When MnCoAl2 (space group P4/mmm) is calculated with r²SCAN, the calculated density is 5.58 g/cm^3, the formation energy with respect to competing phases is 58 meV atom⁻¹, the cohesive energy is 4.16 eV atom⁻¹ and the N(EF) is 0.34 per eV per atom.

When Al2In3N5 (space group R3m, rhombohedral) is calculated with r²SCAN, the formation energy is -0.59 eV atom⁻¹.

We ran r²SCAN on TaInTl2S5 (space group Pnma, orthorhombic) and found that its calculated smallest direct gap is 0.83 eV.

We ran r²SCAN on TaNaO2 (space group P6_3/mmc, hexagonal) and found that its magnetic moment is 0.00 μB per atom.